Calculated properties

r2SCAN run on Ir2HfCa (space group P4/mmm, no. 123), iridium-193 Mössbauer spectra finished: ΔEQ(Ir) = 1.64 mm/s, Vzz at the Ir nucleus = 10.6 ×10²¹ V/m², EFG asymmetry parameter η at the Ir site = 0.00
r2SCAN + SOC run on ZnRh2V (space group Pmmm, no. 47) finished: μ_orb of V (spins ∥ c) = 0.016 μ_B, orbital moment of V for a-axis magnetisation = 0.002 μ_B
r2SCAN + SOC run on Al2Cr (space group Pnma, no. 62) finished: anisotropy constant K = 0.0004 MJ/m³, MCA energy = 0.0001 meV per magnetic atom
r2SCANh run on delta-Er2S3 (space group P2_1/m, no. 11) finished: heat of formation = -2.43 eV/atom